Simulation summary

A Cl atom occupying an O lattice site paired with a F atom occupying an O lattice site in monoclinic zirconium dioxide (P2_1/c, no. 14) (charge +1, spin 1/2, on the O site with 3 Zr at a mean 2.09 Å and the O site with 3 Zr at a mean 2.09 Å, about C1 symmetry, nucleus: Zr with 7 O at 2.05 to 2.26 Å, 3.23 Å from the atom with the most spin) was studied in DD-PBE0 on HSE06 geometries (remark: not checked against measurements), where its quadrupole interaction constant eQV_zz/h for zirconium-91 equals -31.6 MHz.